compound	system	method	remark	segregation energy from its most stable site in bulk Rh (negative if bound) (most stable site) [eV]
fcc Rh Σ7(321)[1̄11] symmetric tilt GB with C solute	GB solute coverage = 1.23 atoms nm⁻²	PBEsol	the same calculation in r2SCAN missed its lab check	-0.41